Simulation summary

Mn₂Pd₃Pt₂ (space group #12) was studied in DFT-r2SCAN, where its electronic density of states N(E_F) with SO coupling equals 0.80 per eV per atom.
Sr2Pt3AuAl4 (space group P-4m2) was studied in DFT-r2SCAN, where its calculated band-gap energy equals 0.0 eV.
Ir₅ZnGa₄ (space group #123) was studied in DFT-r2SCAN, where its ħω_p equals 4.81 eV, its √⟨v_F²⟩ equals 9.13 ×10⁵ m/s, its product of resistivity and mean free path equals 21.0 ×10⁻¹⁶ Ω m², its lowest plasma frequency ω_p equals 4.51 eV, its maximum plasma frequency equals 4.96 eV and its figure of merit ρλ along the optimal transport axis equals 19.4 ×10⁻¹⁶ Ω m².
Within r2SCAN+rVV10 shifted to the HSE06 gap, RbGeCl₂F (space group #11) is found to have a refractive index at 589 nm for light polarized along a of 1.59, a refractive index n for 589 nm light polarised normal to (001) of 1.74 and a refractive index for 589 nm light polarised parallel to the b-axis of 1.76.
Within DFT-r2SCAN, MgPt₇Sb₂ (space group #139) is found to have a shear modulus of 62.5 GPa, a Young's modulus (Y) of 168 GPa, a Poisson's ratio of 0.35, a ρ of 15.3 g/cm^3, a bulk modulus (K) of 182 GPa and a universal anisotropy factor A_U of 0.64.
Within DFT-r2SCAN, Fr₂RbRuF₆ (space group #225) is found to have a net magnetization of 0.057 T.
Within r2SCAN+U, Ba₃CeNp₂O₉ (space group #164) is found to have an occupation n_5p per Ba atom of 5.9, a DOS-weighted average of E − E_VBM over occupied Ba 5p states of -13.36 eV, an occupation n_5d per Ce atom of 1.5, a DOS-weighted average of E − E_VBM over occupied Ce 5d states of -4.12 eV, an occupation n_4f per Ce atom of 0.9 and a DOS-weighted average of E − E_VBM over occupied Ce 4f states of -2.69 eV.
UBr₃Cl (space group #12) was studied in r2SCAN+rVV10, where its U–Br nearest-neighbor distance equals 2.65 angstrom and its U–Cl nearest-neighbor distance equals 2.67 angstrom.
PdTeO₃ (space group #12) was studied in r2SCAN+rVV10, where its calculated smallest same-k valence-to-conduction gap with SOC equals 1.37 eV.
Ti3Mo3Ga2 (space group R32) was studied in DFT-r2SCAN, where its Curie temperature equals 30 K, its mean-field ordering temperature equals 38 K, its Curie-Weiss temperature θ_CW equals 38 K and its magnon energy bandwidth equals 167 meV.
Within DFT-r2SCAN, MoNi₂Si₃ (space group #26) is found to have an interband part of Im ε(ω) at a photon energy of 0.5 eV of 17, an interband part of Im ε(ω) at a photon energy of 0.75 eV of 14, an interband part of Im ε(ω) at a photon energy of 1 eV of 15, an interband part of Im ε(ω) at a photon energy of 1.25 eV of 21, an interband part of Im ε(ω) at a photon energy of 1.5 eV of 22 and an interband part of Im ε(ω) at a photon energy of 2 eV of 17.
CsCuAlF₆ (space group #62) was studied in r2SCAN+U, where its atomic volume equals 14 Å3/atom.
Sc₂FeGe₂ (space group #55) was studied in DFT-r2SCAN, where its net magnetization equals 0.0 μ_B/atom.
Within DFT-r2SCAN, PaFe₄P₁₂ (space group #204) is found to have a net magnetization of 0.050 T.
titanium dibromide (TiBr₂) (space group #186) was studied in r2SCAN+U+rVV10, where its formation energy relative to the convex hull equals 0.0 meV per atom and its ρ equals 4.21 g/cm^3. Measurements on TiBr2 (CdI2 type, P-3m1) find a density of 4.66 g/cm³ (X-ray diffraction).
Within DFT-r2SCAN, BaSn₂F₁₀ (space group #15) is found to have an occupation n_2p per F atom of 5.6 and a DOS-weighted average of E − E_VBM over occupied F 2p states of -1.32 eV.